DFT results

When the cell's unreacted Si-H bonds (9, held in place) around the step GeH3* → GeH* + H2(g) (at two bonded surface atoms (Si-GeH3 and Si-H)) on Si(110) slab with H atoms on the remaining surface sites (1.3 nm² surface cell) is calculated with PBEsol Born charges (remark: not checked against measurements; the product may have lower forms; rough, from few k-points), the total infrared stretching intensity after the reaction step, polarised perpendicular to the surface is 51 km/mol.
When the cell's unreacted O-H bonds (4, held in place) around the step O-H* + SiPh(OMe)3 → O-SiPh(OMe)2* + MeOH on amorphous SiO2 with 4.1 OH per nm² (1.5 nm² cell) is calculated with PBEsol Born charges (remark: not checked against measurements; one small patch, and a learned potential made the glass; rough, from few k-points), the total IR absorption intensity of these bonds' stretches in the step's initial state (E-field along the surface normal) is 34 km/mol.